DFT results

Task: estimate the r2SCAN result for GaAl2N3 [P3m1, No. 156] (+4.5% shear strain between [11-20] and [1-100]).
Answer: electron band mass 0.26 m₀

Task: estimate the SCAN result for RbAgSe [F-43m, No. 216].
Answer: electron band mass 0.13 m₀

Q: What does rVV10 give for GaB2N3 [R32, No. 155]?
A: The electron band mass is 0.56 m₀.

Task: estimate the PW91 result for ordered In0.5Sc0.5N [P3m1, No. 156].
Answer: electron band mass 0.20 m₀

Q: What does r2SCAN give for Cs2LiSbI6 [Fm-3m, No. 225] (-1.5% biaxial strain in the (001) plane)?
A: The electron band mass is 0.36 m₀.

Task: estimate the PBE result for Ge2HfSnO6 [P4/m].
Answer: electron band mass 0.36 m₀

Q: What does r2SCAN give for CaLaScO4 [I4mm, No. 107]?
A: The electron band mass is 0.71 m₀.

Q: What does LDA give for Mg3Zn3S5Se [P3m1, No. 156] (-2.25% uniaxial strain along [11-20])?
A: The electron band mass is 0.19 m₀.

Task: estimate the PBE+U result for K2AgF3 [P-3m1].
Answer: electron band mass 0.69 m₀

Q: What does r2SCAN give for Na3NbSe4 [I-43m, No. 217]?
A: The electron band mass is 0.96 m₀.

Q: What does PBEsol give for nitratine (NaNO3) [R-3c, No. 167] (+1.5% shear strain between [0001] and [11-20]) (remark: doubtful)?
A: The electron band mass is 2.36 m₀.

Q: What does PBE give for ZnSnO3 [R32, No. 155] (on the lattice of CdSnO3)?
A: The electron band mass is 0.12 m₀.